First-principles data

* Pt2Cu4Al (space group No. 8): EAM (force field) volume 13 Å^3/atom